Simulation summary

| compound | symmetry | functional | K0 [GPa] |
|---|---|---|---|
| intermetallic Ti2Ni2In | P4_2/mnm | r2SCAN | 151 |